According to transition-state theory on rev-vdW-DF2//r2SCAN+rVV10, the reaction O-H* + Ru(C6H6)(chd) → O-Ru(C6H6)(chd·H)* (Ru(C6H6)(chd) = (benzene)(1,3-cyclohexadiene)ruthenium) on methylated amorphous SiO2 (a model of SiOCH), with 2.8 Si-CH3 and 1.4 OH per nm² (1.45 nm² cell, gas at 10 Pa) (remark: this method missed its lab check on sticking probabilities; a lower path may exist; one patch of a glass that a learned potential made; the slab may have a lower form) has an Arrhenius activation energy of the reaction from the adsorbed state at 250 °C of 0.96 eV, a log10 of the forward rate constant from the adsorbed state (s⁻¹) at 250 °C of 2.4, a lg(k_rev/s⁻¹), T = 250 °C of 5.2 and a log10 of the forward rate per site in s⁻¹ at 250 °C, ignoring the reverse reaction of -6.0. At the transition-state theory on optB88-vdW//r2SCAN+rVV10 level, the reaction O-H* + MoCl5 → O-MoCl4* + HCl at a full inhibitor layer of butylphosphonic acid (bound by BuPO3H2 + OH* → PC4H10O3* + H2O; 5.6 per nm²), less one molecule per cell, on Cu native-oxide surrogate, Cu2O(100) with 5.6 bridging OH per square nanometer (1.43 nm² cell, gas at 10 Pa) (remark: not checked against measurements; a higher saddle may lie on the way; a surface atom is drawn up, over an unknown barrier; an unconfirmed saddle; its electronic state is in doubt; the adsorbed precursor is ionized, so this holds only at about one per cell; the reference layer relaxed to a lower form; with estimated vibrations) shows an Arrhenius activation energy of the reaction from the adsorbed state at 400 °C of 1.19 eV and a log10 of the forward rate constant from the adsorbed state (s⁻¹) at 400 °C of 2.4. According to transition-state theory on rev-vdW-DF2//r2SCAN+rVV10, the reaction Ti(NMe2)4 → C8H23N4Ti* + H* (by C-H scission; Ti(NMe2)4 = tetrakis(dimethylamido)titanium) at a full inhibitor layer of acetic acid (bound by AcOH → C2H3O2* + ½ H2; 7.6 per nm²) on clean Ru(0001) surface (1.57 nm² cell, gas at 10 Pa) (remark: not checked against measurements; from a constrained structure, not a true saddle; the inhibitors move aside, over an unknown barrier; with estimated vibrations) has an Arrhenius activation energy of the reaction from the adsorbed state at 250 °C of 4.10 eV, a log10 of the forward rate constant from the adsorbed state (s⁻¹) at 250 °C of -31.3 and a log10 of the reaction probability per surface collision at 250 °C of -46.8. At the transition-state theory on ωB97M-V//r2SCAN+rVV10 level, the reaction OH* + aniline → NHPh* + H2O on β-Si3N4(0001) surface with OH and NH densities of 6.0 and 6.0 nm⁻², respectively (1.50 nm² cell, gas at 10 Pa) (remark: r2SCAN+rVV10 missed its lab check on sticking probabilities; the slab has a lower form) shows an Arrhenius activation energy of the reaction from the adsorbed state at 250 °C of 2.57 eV, a log10 of the forward rate constant from the adsorbed state (s⁻¹) at 250 °C of -13.0, a lg(k_rev/s⁻¹), T = 250 °C of -4.2 and a log10 of the reaction probability per surface collision at 250 °C of -23.5. According to transition-state theory on r2SCAN+rVV10, the reaction Hf(MeCp)2Me2 → HfC13H15* + H* + H* + CH3* (in which further bonds part too; Hf(MeCp)2Me2 = dimethylbis(methylcyclopentadienyl)hafnium) on clean W(110) surface (1.13 nm² cell, gas at 10 Pa) (remark: this method missed its lab check on sticking probabilities; a higher saddle may lie on the way; crowded by its periodic images; other bonds change too; the adsorbed molecule has a nearly broken bond; with estimated vibrations) has an Arrhenius activation energy of the reaction from the adsorbed state at 250 °C of 0.10 eV, a log10 of the pre-exponential factor for the reaction from the adsorbed state in s⁻¹ at 250 °C of 13.4 and a log10 of the forward rate constant from the adsorbed state (s⁻¹) at 250 °C of 12.4. According to transition-state theory on optB88-vdW//r2SCAN+rVV10, the reaction [CH2O3S]H* + RuO4 → [CH2O3S]ORuO2(OH)* at a full inhibitor layer of methanesulfonic acid (bound by MeSO3H → CH3SO3* + ½ H2; 5.4 per nm²) on bare Cu(111) (1.48 nm² cell, gas at 10 Pa) (remark: not checked against measurements; an unconfirmed saddle; the adsorbed precursor is ionized, so this holds only at about one per cell; the reference layer relaxed to a lower form; with estimated vibrations) has an Arrhenius activation energy of the reaction from the adsorbed state at 250 °C of 1.47 eV and a log10 of the forward rate constant from the adsorbed state (s⁻¹) at 250 °C of -2.6. According to transition-state theory on HSE06-D3(BJ)//r2SCAN+rVV10, the reaction OH* + OctSH → C8H17S* + H2O (OctSH = 1-octanethiol) on amorphous Al2O3 with 7.2 OH per nm² (2.22 nm² cell, gas at 10 Pa) (remark: r2SCAN+rVV10 missed its lab check on sticking probabilities; a lower path may exist; one patch of a glass that a learned potential made; the slab has a lower form) has an Arrhenius activation energy of the reaction from the adsorbed state at 250 °C of 1.06 eV, a log10 of the forward rate constant from the adsorbed state (s⁻¹) at 250 °C of 1.9, a lg(k_rev/s⁻¹), T = 250 °C of 11.4 and a log10 of the reaction probability per surface collision at 250 °C of -5.1. According to transition-state theory on rev-vdW-DF2//r2SCAN+rVV10, the reaction Ru(EtCp)2 → C14H17Ru* + H* (by C-H scission, on the surface's metal atoms; Ru(EtCp)2 = bis(ethylcyclopentadienyl)ruthenium) at a full inhibitor layer of hexafluoroacetylacetone (enol) (bound by Hhfac → C5HO2F6* + ½ H2; 2.8 per nm²) on clean (100) surface of TiN (1.78 nm² cell, gas at 10 Pa) (remark: not checked against measurements; from a constrained structure, not a true saddle; its electronic state is in doubt; with estimated vibrations) has an Arrhenius activation energy of the reaction from the adsorbed state at 250 °C of 3.43 eV, a log10 of the forward rate constant from the adsorbed state (s⁻¹) at 250 °C of -19.5 and a log10 of the reaction probability per surface collision at 250 °C of -33.9. At the transition-state theory on r2SCAN+rVV10 level, the reaction C2H5O* + H2 → EtOH + H* at a full inhibitor layer of ethanol (bound by EtOH + OH* → C2H5O* + H2O; 5.9 per nm²) on non-crystalline HfO2 with 6.7 surface OH groups per square nanometer (1.19 nm² cell, gas at 10 Pa) (remark: this method missed its lab check on layers' densities and losses; one patch of a glass that a learned potential made; the reference surface relaxed to a lower form) shows an Arrhenius activation energy of the reaction from the adsorbed state at 250 °C of 1.14 eV, a log10 of the pre-exponential factor for the reaction from the adsorbed state in s⁻¹ at 250 °C of 11.7, a log10 of the forward rate constant from the adsorbed state (s⁻¹) at 250 °C of 0.7, a lg(k_rev/s⁻¹), T = 250 °C of 12.5, a −k_B d ln k_des/d(1/T) of the gaseous product at 250 °C of 0.62 eV and a log10(ν_des / s⁻¹) of the gaseous product at 250 °C of 17.3. At the transition-state theory on HSE06-D3(BJ)//r2SCAN+rVV10 level, the reaction O-H* + Hf(NMe2)4 → O-Hf(NMe2)3* + HNMe2 (Hf(NMe2)4 = tetrakis(dimethylamido)hafnium) at a full inhibitor layer of aniline (bound by aniline + OH* → C6H6N* + H2O; 2.7 per nm²) on amorphous TiO2 with 4.1 OH per nm² (1.46 nm² cell, gas at 10 Pa) (remark: not checked against measurements; one patch of a glass that a learned potential made; with estimated vibrations) shows an Arrhenius activation energy of the reaction from the adsorbed state at 250 °C of 1.05 eV, a log10 of the forward rate constant from the adsorbed state (s⁻¹) at 250 °C of 3.0 and a log10 of the reaction probability per surface collision at 250 °C of -0.3.